First-principles data

Within DFT-r2SCAN, H diffusion along the Σ11 (113)[1$\bar{1}$0] symmetric tilt grain boundary in fcc Cu (remark: this method missed its lab check) is found to have a Q along [1$\bar{1}$0] (formation + migration) of 0.29 eV, a Q along [33$\bar{2}$] (formation + migration) of 0.34 eV, an activation energy in the easiest direction minus the bulk value of -0.07 eV and a segregation-corrected activation energy difference, Q$_{gb}$ + E$_{seg}$ − Q$_{bulk}$ (easiest direction) of -0.18 eV.
Within RPBE, F diffusion along the Σ5 (001) twist grain boundary in bcc Mo (remark: the same calculation in r2SCAN missed its lab check) is found to have a Q along [310] (formation + migration) of 0.61 eV, a Q along [$\bar{1}$30] (formation + migration) of 0.61 eV, an activation energy in the easiest direction minus the bulk value of -0.10 eV and a segregation-corrected activation energy difference, Q$_{gb}$ + E$_{seg}$ − Q$_{bulk}$ (easiest direction) of -2.25 eV.
Within DFT-r2SCAN, Mn diffusion in bulk hcp Ru (remark: this method missed its lab check) is found to have an activation energy for diffusion (including any defect formation energy) of 4.98 eV.
O diffusion along the Σ13 (431)[-111] symmetric tilt grain boundary in bcc W was studied in DFT-PBEsol (remark: the same calculation in r2SCAN missed its lab check), where its Q along [$\bar{1}$11] (formation + migration) equals 0.83 eV, its Q along [2$\bar{5}$7] (formation + migration) equals 1.74 eV, its activation energy in the easiest direction minus the bulk value equals 0.63 eV and its segregation-corrected activation energy difference, Q$_{gb}$ + E$_{seg}$ − Q$_{bulk}$ (easiest direction) equals -2.28 eV.